First-principles data

* SrGa2S2Se2 (Cccm): SG4 atomic volume 24.5 Å3/atom
* trigonal Sn₂CuNiCo (P3m1), +1% biaxial strain in the (11-20) plane: HISS atomic volume 15.4 Å3/atom
* SnSeS4 (P2/m): r2SCAN+rVV10 atomic volume 22.2 Å3/atom
* rhombohedral Al₂In₃P₂As₃ (R3m): HSE06 hybrid DFT atomic volume 25.1 Å3/atom